DFT results

formula & space group & method & net magnetic moment [μB/atom] \\
\hline
HgPt(CN)2 & Fddd & r2SCAN+rVV10 & 0.00 \\